Formula & Space group & Theory & Remark & Result \\
\hline
hexagonal Na3P & P63/mmc & r²SCAN & has imaginary modes & frequency of the most unstable phonon mode -26 cm⁻¹; largest phonon frequency in the Brillouin zone 275 cm⁻¹; highest zone-centre LO frequency 275 cm⁻¹ \\
Tl$_4$PbSe$_3$ & I4/mcm, No. 140 & r²SCAN+rVV10 & has imaginary modes & frequency of the most unstable phonon mode -71 cm⁻¹ \\
ZnPt2RhO6 & Cmmm & r²SCAN & has imaginary modes & frequency of the most unstable phonon mode -152 cm⁻¹ \\
SrLaRhO$_4$ & I4mm, No. 107 & r²SCAN & has imaginary modes & frequency of the most unstable phonon mode -162 cm⁻¹ \\